Calculated properties

formula	space group	functional	shear modulus G [GPa]	E-modulus [GPa]	transverse contraction ratio	mass density [g/cm^3]	K [GPa]	elastic anisotropy (universal index)	expt.
cadmium zinc oxide CdZn2O3	Cc	r2SCAN meta-GGA	30.2	84.4	0.39	6.15	133	2.3	-
CaPd2Ga intermetallic	P6_3/mmc	r2SCAN meta-GGA	31.9	82.5	0.29	6.94	59.8	0.45	-
TmCu4Al8	I4/mmm	r2SCAN meta-GGA	73.2	181	0.24	5.50	115	0.04	-
Na2S2O3	P21/c	r2SCAN meta-GGA	15.6	39.9	0.28	2.41	29.6	0.25	density = 2.345 g/cm³
uranium cobalt germanide UCoGe	Pnma	r2SCAN meta-GGA	52.1	134	0.29	11.6	103	0.24	-
Ba2GdO4	I4/mmm	r2SCAN meta-GGA	42.6	110	0.29	6.35	88.0	0.15	-
Sr2Sb2O2Se3	C2/m	r2SCAN meta-GGA	21.4	55.0	0.28	5.30	40.4	1.1	-
RbAs2S4	P-1	r2SCAN+rVV10	12.8	30.8	0.21	3.47	13.8	3.0	-
Sr2Ag3Au intermetallic	Cm	r2SCAN meta-GGA	19.9	52.7	0.33	7.64	49.3	0.37	-
Sc3ZrRh intermetallic	C2/m	r2SCAN meta-GGA	37.7	97.8	0.30	5.19	79.7	0.27	-
NaCu2(SeO4)2(OH)2	C2/m	r2SCAN meta-GGA	24.7	63.3	0.28	4.03	47.3	0.49	-
rubidium lead oxide Rb2PbO3	Pnma	r2SCAN meta-GGA	18.2	48.0	0.32	5.79	43.1	1.3	density = 5.84 g/cm³ (single crystal, X-ray density, X-ray diffraction)